SrAl2TeO6 (space group C2/c, #15) | r2SCAN | G-modulus 47.0 GPa | Young's modulus E 117 GPa | Poisson's ratio σ 0.24 | calculated density 4.35 g/cc | bulk modulus 70.7 GPa | universal elastic anisotropy (A_U) 1.4
ThIr2Ge2 (space group P4/nmm, #129) | r2SCAN | per-atom electron population of the occupied Ge(4s) states 1.3 | germanium 4s band centre (filled states only, Fermi level at zero) -9.58 eV | per-atom electron population of the occupied Ge(4p) states 2.7 | germanium 4p band centre (filled states only, Fermi level at zero) -4.10 eV
K2ThGe2O6 (space group C2/m) | r2SCAN | per-atom electron population of the occupied K(3p) states 6.0 | VBM-referenced center of mass of the occupied K 3p partial DOS -12.63 eV | per-atom electron population of the occupied Th(6d) states 1.4 | VBM-referenced center of mass of the occupied Th 6d partial DOS -3.22 eV | per-atom electron population of the occupied Th(5f) states 0.7 | VBM-referenced center of mass of the occupied Th 5f partial DOS -2.30 eV
Zr5O2N (space group C2/c, #15) | r2SCAN | ΔE_f -1.94 eV per atom
ordered Cs0.5K1.5CdH4 (space group P-3m1, #164) | r2SCAN | r2SCAN band gap before spin-orbit correction 3.07 eV
Li2PmErSe4 (space group P2/m, #10) | r2SCAN | mean Bader charge on lithium atoms 0.91 e | mean Bader charge on promethium atoms 1.86 e | mean Bader charge on erbium atoms 1.90 e | mean Bader charge on selenium atoms -1.40 e
NiCuAuZn (space group Pmmm, #47) | r2SCAN | mean Bader basin volume V_Bader of Ni 11.8 Å^3 | mean Bader basin volume V_Bader of Cu 11.3 Å^3 | mean Bader basin volume V_Bader of Au 18.2 Å^3 | mean Bader basin volume V_Bader of Zn 11.1 Å^3
La2NiCuBi4 (space group P-4m2, #115) | r2SCAN+rVV10 | average imaginary part of the interband relative permittivity (800–2500 nm) 24
Ti3Ta2Mn3 (space group Immm, #71) | r2SCAN | interband imaginary permittivity ε″ at 3 eV 18 | interband imaginary permittivity ε″ at 5 eV 11
Sr6YMn(BO3)6 (space group P-1, #2) | r2SCAN+U | dE_g/dP 2.0 meV/GPa | computed volume deformation potential of the band gap a_V -0.17 eV | computed volume deformation potential of the minimum direct band gap -0.25 eV | d ln μ/d ln V of the magnetic moment μ 0.16 | bulk modulus 85.0 GPa
La8GeSe3S4 (space group R-3m, #166) | r2SCAN+rVV10 | bulk modulus B 78 GPa
C10H10Cl4I2N2O2U (space group C2/m, #12) | r2SCAN+rVV10 | electric field gradient (EFG) V_zz at nitrogen nuclei 1.81 ×10²¹ V/m² | EFG asymmetry parameter η at the N site 0.58 | magnitude of C_Q(N) 0.894 MHz | frequency of the uppermost N NQR line 0.800 MHz | electric field gradient (EFG) V_zz at uranium nuclei 75.9 ×10²¹ V/m² | EFG asymmetry parameter η at the U site 0.02
CuF2 (cupric fluoride) (space group Pbca, #61) | r2SCAN+U | electric field gradient (EFG) V_zz at copper nuclei -20.9 ×10²¹ V/m² | EFG asymmetry parameter η at the Cu site 0.06 | magnitude of C_Q(Cu) 111 MHz | frequency of the uppermost Cu NQR line 55.5 MHz | electric field gradient (EFG) V_zz at fluorine nuclei 10.7 ×10²¹ V/m² | EFG asymmetry parameter η at the F site 0.82
Cs2SrPbBr6 (space group P4/mmm, #123) | r2SCAN+rVV10 | ΔE_f -1.85 eV per atom
RbMnO2 (space group P-1, #2) | r2SCAN+U | 24 component of the elastic stiffness tensor in Voigt notation -4.7 GPa | 25 component of the elastic stiffness tensor in Voigt notation -1.2 GPa | 26 component of the elastic stiffness tensor in Voigt notation -9.3 GPa | 34 component of the elastic stiffness tensor in Voigt notation 30.7 GPa | 35 component of the elastic stiffness tensor in Voigt notation 5.6 GPa | 36 component of the elastic stiffness tensor in Voigt notation -2.6 GPa
Cs2MnGaH6 (space group P-3m1, #164) | r2SCAN | ΔE_f -0.19 eV per atom
Y2Fe6Ge3 (space group P-62m, #189) | r2SCAN | per-atom electron population of the occupied Ge(4p) states 3.3 | germanium 4p band centre (filled states only, Fermi level at zero) -3.05 eV
YScS (space group P3m1, #156) | r2SCAN | wavelength of the dip in reflectivity 680 nm | R at the reflectance dip 38 %
K3CeU2Se6 (space group C2/m, #12) | HSE06 | computed energy band gap 1.02 eV
Sr2SnBi2 (space group P4/mbm, #127) | r2SCAN+rVV10 | per-atom electron population of the occupied Bi(6p) states 4.0 | bismuth 6p band centre (filled states only, Fermi level at zero) -2.63 eV
Pt2AuAl4 (space group C2/m, #12) | r2SCAN | interband imaginary permittivity ε″ at 3 eV 9.0 | interband imaginary permittivity ε″ at 5 eV 7.7
SrCu2(BO3)2 (SCBO) (space group I4/mcm, #140) | r2SCAN | electron effective mass 2.30 m₀
V2IrC (space group R-3m) | r2SCAN | interband imaginary permittivity ε″ at 3 eV 17 | interband imaginary permittivity ε″ at 5 eV 13
BaMgAg2 (space group R3m, #160) | r2SCAN | spectral reflectance R(λ) at 450 nm 61 % | spectral reflectance R(λ) at 550 nm 65 % | spectral reflectance R(λ) at 633 nm 70 % | spectral reflectance R(λ) at 650 nm 70 %
TlMnGaSe3 (space group P2_1/m, #11) | r2SCAN+rVV10 | volume 25.9 A^3/atom
Ta8VC4S8 (space group R-3m, #166) | HSE06 | computed energy band gap 0.00 eV
La2H4S (space group R-3m, #166) | r2SCAN | per-atom electron population of the occupied La(5d) states 1.8 | per-atom electron population of the occupied La(4f) states 0.2 | VBM-referenced center of mass of the occupied La 4f partial DOS -1.66 eV | per-atom electron population of the occupied H(1s) states 1.1 | VBM-referenced center of mass of the occupied H 1s partial DOS -2.25 eV | per-atom electron population of the occupied S(3p) states 4.7
Sr4Ca5 (space group I4/mmm, #139) | r2SCAN | mean Bader charge on strontium atoms 0.67 e | mean Bader charge on calcium atoms -0.53 e
Al(SeO4)F (space group C2/c) | r2SCAN | electric field gradient (EFG) V_zz at fluorine nuclei 11.7 ×10²¹ V/m² | EFG asymmetry parameter η at the F site 0.13
YCoC (space group P4/mmm, #123) | r2SCAN | bare plasma frequency ω_pl 2.28 eV | RMS Fermi velocity 2.92 ×10⁵ m/s | ρ·λ 30.2 ×10⁻¹⁶ Ω m² | ħω_p,min 1.73 eV | Drude plasma energy (maximum over directions) 2.52 eV | resistivity–mean free path product along the best axis 24.7 ×10⁻¹⁶ Ω m²
Hf4MnCo3 (space group Pmmm, #47) | r2SCAN | partial DOS of Hf 5d states at E_F per eV and Hf atom 0.30 | partial DOS of Mn 3d states at E_F per eV and Mn atom 0.42 | partial DOS of Co 3d states at E_F per eV and Co atom 0.15
HfNb3 (space group Immm, #71) | r2SCAN | optical dielectric constant (real part, 633 nm) -8.1 | Im(ε) at 633 nm 13